Simulation summary

Pb3Mg2S3Se2 (No. 44), (001) biaxial strain, ε∥ = +2%, ε⊥ = 0; HSE06; calculated Eg^dir: 1.464 eV; strain-induced change in total energy: 7.414 meV/atom; direction-averaged in-plane stress σip (positive for tension): 2.431 GPa
AlAsO4 (No. 20), constrained to the GaAsO4 lattice; PBEsol; calculated Eg^dir: 3.966 eV